Computed values

Task: estimate the r²SCAN on r²SCAN+rVV10 geometries result for a surface Ru atom (bonded to H and 9 Ru; level with the adsorbate-free surface's top heavy atom; one of 6 alike) beside the adsorbed product of the step H2 → H* + H* (H2 dissociates at a bond to H) on clean (0001) surface of ruthenium (surface coverage 0.99 nm⁻²) (remark: the product may have lower forms).
Answer: ground-state Bader charge of Ru 0.02 e and final-state partial charge on Ru from Bader analysis, including the charge of the core hole -0.26 e